RbAu2PSe4 (I222); GAM; computed smallest direct gap 1.547 eV
Ce₄Pd₈CuPtGa₆ (I4̄2m); r²SCAN; computed band gap 0.00 eV
RhCo₂Al₄ (R3̄m); PET-OMat-S (machine-learned potential); elastic constant C44 71.99 GPa; Poisson's ratio (Hill average) 0.267; longitudinal speed of sound in a polycrystal 6.585 km/s; transverse speed of sound in a polycrystal 3.713 km/s; elastic Debye temperature 514.7 K
CaRh₂Ge₂ (I4/mmm); r²SCAN; lattice constant a 4.142 Å; lattice constant c 10.41 Å; density 7.275 g/cm³; mean distance to the nearest neighbour 2.592 Å; shortest distance between two atoms 2.437 Å
CoAgAl (I4mm), (110) surface, 8.2 Å film; EV93; work function 4.13 eV
Ti₈GaC₄ (C2/m), Mn_Ti defect (site 2 of 2), 1 of 16 replaced; r²SCAN; substitution energy 2.03 eV
Zr3TiTe8, Bi substituting for Te (next to 1 Ti and 2 Zr) in a sheet, 1 in 24; HSE06 (remark: doubtful: it includes the strain energy of another functional's geometry); substitution energy 1.75 eV
Ca₂Al₃Se₆ (C2/m); PET-MAD-S 1.6 (machine-learned potential); energy of formation -1.33 eV/atom
(112̄0)-oriented Na₃LaCl₆ surface (R3̄), 7.0 Å thick film; PBEsol+D3(BJ) (remark: doubtful: it includes the strain energy of another functional's geometry); surface energy 0.28 J/m2
TlNi3O6 (C2/m), (100) surface, 9.4 Å film; r²SCAN; surface energy 0.76 J/m2
(101̄0)-oriented BaNiGe₂ surface (R3̄m), 11.7 Å thick film; r²SCAN; mean distance to the nearest neighbour 2.617 Å; distance between the film's outermost nuclei 10.92 Å; shortest distance between two atoms 2.278 Å
(001)-oriented rock-salt PbPo surface, 13.1 Å thick film; LAK; electron affinity 3.48 eV
ZrZn₂Sb (I4̄m2); vdW-DF3-opt2; density of states within about 0.2 eV of the Fermi level 0.391 states/eV per atom; mean Fermi velocity 4.966 10⁵ m/s
(010)-oriented Rb₄NiO₄ surface (C2/m), 6.3 Å thick film; HSE06; largest spin moment on one atom 1.184 μB
Ca₄GaSb (P4/mmm), Vac_Sb⁰ defect, periodic cell with 24 atoms; SG4; density of states within about 0.4 eV of the Fermi level 0.504 states/eV per atom
Ga₅P₃Se₃ (Pm), Cl_Se defect (3-fold site), 1 of 9 replaced; r²SCAN; substitution energy 1.08 eV
(001)-oriented AuSn₂ surface (C2/c), 10.7 Å thick film; r²SCAN (remark: doubtful); surface energy 0.52 J/m2
Ta₄Cr₇Mo (P2/m), pair in the far arrangement; HSE06 (remark: doubtful: it includes the strain energy of another functional's geometry); interaction energy of the pair (negative for attraction) -0.005 eV
Mg₃Ga₁₃ (Amm2), Vac_Ga⁰ defect (site 1 of 7), Mg-rich environment, 32 atoms per supercell; r²SCAN (remark: doubtful); defect formation energy -0.01 eV
Ti₈In (I4/mmm); N12 (remark: doubtful: it includes the strain energy of another functional's geometry); energy of formation -0.05 eV/atom
Ga₄Al₂P₃As₃ (P4̄m2), Si_Ga defect (site 1 of 2), 1 of 16 replaced; r2SCAN+D3(BJ) (remark: doubtful: it includes the strain energy of another functional's geometry); substitution energy 1.63 eV
BaCaZn, (110) film, about 11 Å thick; PBEsol; lattice constant a 5.463 Å; lattice constant b 13.84 Å; mean distance to the nearest neighbour 3.161 Å; height between the outermost atoms 8.908 Å
(001)-oriented Ba₂NiO₄ surface (I4/mmm), 19.3 Å thick film; PBEsol+DMFT; largest lasting moment of a d shell in the paramagnet 0.198 μB; largest instantaneous moment of a d shell 1.240 μB; mass enhancement of the quasiparticles 1.234
Pd2AgCuIn (R3m), (11-20) surface, 8.7 Å film; HSEsol (remark: doubtful: the cells may differ in a second way, such as a distortion that only some of them made, so their differences needn't come from the stated change); density of states within about 0.2 eV of the Fermi level 0.286 states/eV per atom